{"formula": "scandium nickel arsenide (ScNi₂As₂)", "sg": "P4/nmm", "xc": "r2SCAN", "hyperbolic spectral bandwidth Δ(ħω) [eV]": 0.00, "avg. Im ε_inter for λ from 800 to 2500 nm": 34}
{"formula": "La-Ag-Zn compound LaAg₂Zn₂", "sg": "I4/mmm", "xc": "r2SCAN", "hyperbolic spectral bandwidth Δ(ħω) [eV]": 0.00, "avg. Im ε_inter for λ from 800 to 2500 nm": 42}
{"formula": "Ca-Pt-Cu-Al compound Ca₂Pt₄CuAl₃", "sg": "P4̄m2", "xc": "r2SCAN", "hyperbolic spectral bandwidth Δ(ħω) [eV]": 0.00, "avg. Im ε_inter for λ from 800 to 2500 nm": 50}
{"formula": "titanium silver nitride (Ti₃AgN)", "sg": "Cmcm", "xc": "r2SCAN", "hyperbolic spectral bandwidth Δ(ħω) [eV]": 0.00, "avg. Im ε_inter for λ from 800 to 2500 nm": 34}
{"formula": "Au₃GeBi", "sg": "Imma", "xc": "r2SCAN", "hyperbolic spectral bandwidth Δ(ħω) [eV]": 0.00, "avg. Im ε_inter for λ from 800 to 2500 nm": 38}
{"formula": "yttrium palladium platinum silicide (Y₂Pd₃PtSi₄)", "sg": "P4̄m2", "xc": "r2SCAN", "hyperbolic spectral bandwidth Δ(ħω) [eV]": 0.00, "avg. Im ε_inter for λ from 800 to 2500 nm": 26}
{"formula": "Ni8AlP2", "sg": "Immm", "xc": "r2SCAN", "hyperbolic spectral bandwidth Δ(ħω) [eV]": 0.00, "avg. Im ε_inter for λ from 800 to 2500 nm": 48}
{"formula": "Mo-Rh-Pd compound Mo₃Rh₃Pd₂", "sg": "Immm", "xc": "r2SCAN", "hyperbolic spectral bandwidth Δ(ħω) [eV]": 0.00, "avg. Im ε_inter for λ from 800 to 2500 nm": 69}
{"formula": "In-Bi compound In₅Bi₂", "sg": "C2/m", "xc": "r2SCAN+rVV10", "hyperbolic spectral bandwidth Δ(ħω) [eV]": 0.00, "avg. Im ε_inter for λ from 800 to 2500 nm": 65}
{"formula": "Sc3Cu2Ga3", "sg": "Cmcm", "xc": "r2SCAN", "hyperbolic spectral bandwidth Δ(ħω) [eV]": 0.00, "avg. Im ε_inter for λ from 800 to 2500 nm": 42}
{"formula": "titanium copper hydride (Ti₂CuH₂)", "sg": "I4/mmm", "xc": "r2SCAN", "hyperbolic spectral bandwidth Δ(ħω) [eV]": 0.00, "avg. Im ε_inter for λ from 800 to 2500 nm": 33}
{"formula": "Mo-Pd-Cu compound MoPd₁₄Cu", "sg": "P4/mmm", "xc": "r2SCAN", "hyperbolic spectral bandwidth Δ(ħω) [eV]": 0.00, "avg. Im ε_inter for λ from 800 to 2500 nm": 83}
{"formula": "Sr-Zn-Ga compound Sr₃Zn₇Ga₄", "sg": "C2/m", "xc": "r2SCAN", "hyperbolic spectral bandwidth Δ(ħω) [eV]": 0.00, "avg. Im ε_inter for λ from 800 to 2500 nm": 46}
{"formula": "strontium magnesium palladium germanide (Sr₂MgPd₄Ge₃)", "sg": "P4̄m2", "xc": "r2SCAN", "hyperbolic spectral bandwidth Δ(ħω) [eV]": 0.00, "avg. Im ε_inter for λ from 800 to 2500 nm": 33}
{"formula": "Pt-Ag-Au compound PtAgAu₃", "sg": "C2/c", "xc": "r2SCAN", "hyperbolic spectral bandwidth Δ(ħω) [eV]": 0.00, "avg. Im ε_inter for λ from 800 to 2500 nm": 25}
{"formula": "Y-Mg-Rh-Al compound YMgRh₄Al₂", "sg": "P4/mmm", "xc": "r2SCAN", "hyperbolic spectral bandwidth Δ(ħω) [eV]": 0.00, "avg. Im ε_inter for λ from 800 to 2500 nm": 29}
{"formula": "yttrium nickel boride (YNi₁₂B₆)", "sg": "R3̄m", "xc": "r2SCAN", "hyperbolic spectral bandwidth Δ(ħω) [eV]": 0.00, "avg. Im ε_inter for λ from 800 to 2500 nm": 44}
{"formula": "ε-TaN", "sg": "P6̄2m", "xc": "r2SCAN", "hyperbolic spectral bandwidth Δ(ħω) [eV]": 0.00, "avg. Im ε_inter for λ from 800 to 2500 nm": 8.3}
{"formula": "Sc-Cu-Al compound Sc₂Cu₃Al", "sg": "P6₃/mmc", "xc": "r2SCAN", "hyperbolic spectral bandwidth Δ(ħω) [eV]": 0.00, "avg. Im ε_inter for λ from 800 to 2500 nm": 41}
{"formula": "scandium cobalt arsenide (ScCoAs₂)", "sg": "P4/nmm", "xc": "r2SCAN", "hyperbolic spectral bandwidth Δ(ħω) [eV]": 0.00, "avg. Im ε_inter for λ from 800 to 2500 nm": 51}
{"formula": "Sr-Ga compound SrGa₇", "sg": "C2/m", "xc": "r2SCAN", "hyperbolic spectral bandwidth Δ(ħω) [eV]": 0.00, "avg. Im ε_inter for λ from 800 to 2500 nm": 64}
{"formula": "Sn₂SbO₆", "sg": "P4₂/mnm", "xc": "r2SCAN", "hyperbolic spectral bandwidth Δ(ħω) [eV]": 0.00, "avg. Im ε_inter for λ from 800 to 2500 nm": 1.5}
{"formula": "Mg-Ni compound Mg₂Ni", "sg": "I4/mcm", "xc": "r2SCAN", "hyperbolic spectral bandwidth Δ(ħω) [eV]": 0.00, "avg. Im ε_inter for λ from 800 to 2500 nm": 26}
{"formula": "Ca-Y-Au compound CaY₂Au₆", "sg": "P6/mmm", "xc": "r2SCAN", "hyperbolic spectral bandwidth Δ(ħω) [eV]": 0.00, "avg. Im ε_inter for λ from 800 to 2500 nm": 28}